Computed values

Compound	Case	Method	Remark	Estimated outward kinetic energy of the ejected ZnF₂ after a recoil of 5.057 eV [eV]	Estimated outward kinetic energy of the ejected ZnF₂ after a recoil of 7.668 eV [eV]	Estimated outward kinetic energy of the ejected ZnF₂ after a recoil of 12.78 eV [eV]
rearranged form of fluorinated wurtzite ZnO(10-10), with F	recoil ejection of Zn from the surface, θ = 0° kick along the outward normal to Zn, anchored by 4 Zn-F and 1 Zn-O bonds, 1.34 Å below the highest atom, 1.34 nm² cell, 0 K	r2SCAN molecular dynamics	not checked against measurements	0.23	2.30	5.96